Task: estimate the HSE06 result for ordered Rb0.5K0.5ClF6 (R-3).
Answer: cell volume per atom 15.7 Å3/atom